Mg on Si's site next to P on C's site in 4H-SiC [P63mc] (4H polytype, charge +1, spin 1, on the quasi-cubic site of C and the quasi-cubic site of Si, about Cs symmetry, nucleus: C with 4 Si at 1.87 to 1.90 Å, 2.84 Å from the atom with the most spin, mean of 2 alike) was studied in DFT-HSE06, where its A$_{iso}$(¹³C) equals 6.99 MHz, its dipolar part of the ¹³C hyperfine interaction, (A∥ − A$_{iso}$)/2 equals 4.21 MHz, its net unpaired spin inside the atomic Voronoi polyhedron equals 0.073 electrons, its s contribution to the site's PAW-sphere spin magnetisation equals 0.003 electrons and its site-projected net spin of p character (PAW sphere) equals 0.045 electrons.